Calculated properties

compound  case  functional  remark  result
silicon aluminum yttrium oxynitride glass (Al/(Si+Al+Y) = 0.24, Y/(Si+Al+Y) = 0.18, N/(N+O) = 0.06)  -  r2SCAN  a learned potential made the glass  formation energy -2.991 eV/atom
non-crystalline Co0.67B0.24Si0.09  -  r2SCAN  a learned potential made the glass; this method failed its lab check  vibrational thermal conductivity at 300 K 0.89 W/(m K)
Hf0.36Si0.26Nb0.23Y0.15O2.04 glass  -  r2SCAN+rVV10  a learned potential made the glass  harmonic heat capacity (100 K) 0.158 J/(g K); harmonic heat capacity (150 K) 0.239 J/(g K); harmonic heat capacity (200 K) 0.302 J/(g K); harmonic heat capacity (250 K) 0.351 J/(g K); harmonic heat capacity (300 K) 0.388 J/(g K); harmonic heat capacity (400 K) 0.439 J/(g K)
O-Al-Mg glass (28.6 at.% Al and 14.3 at.% Mg, balance O)  antimony replacing aluminum (Sb_Al), mean over sites  HSE06  this method missed its lab check; a learned potential made the glass  vertical level above valence band (charge +2 to +1) 4.63 eV; vertical level below conduction band (charge +2 to +1) 0.58 eV; vertical level above valence band (charge +1 to +2) 0.46 eV; vertical level below conduction band (charge +1 to +2) 4.72 eV; vertical level above valence band (charge +1 to 0) 3.69 eV; vertical level below conduction band (charge +1 to 0) 1.48 eV
amorphous Ge23Te41S36  -  r2SCAN with HSE06's shift  a learned potential made the glass; this method failed a lab check: Tauc gap, between like materials  calculated Tauc gap 0.843 eV
Nb0.69Ta0.18Ti0.13O2.44 glass  -  r2SCAN+rVV10  a learned potential made the glass; the cells have voids; this method failed its lab check; its conductivities tend to be low  Allen-Feldman thermal conductivity (600 K) 0.883 W/(m K)
amorphous Si72Y28 oxynitride with 60% N  -  r2SCAN+rVV10  a learned potential made the glass  Cahill-Pohl minimum thermal conductivity at 300 K 1.3 W/(m K); Cahill-Pohl minimum thermal conductivity at high temperature 1.6 W/(m K); longitudinal speed of sound 7.26 km/s; transverse speed of sound 4.02 km/s
non-crystalline Co0.73B0.27  -  r2SCAN  a learned potential made the glass  density 8.171 g/cm³; mean coordination 11.995; mean bond length 2.367 Å; formation energy 0.009 eV/atom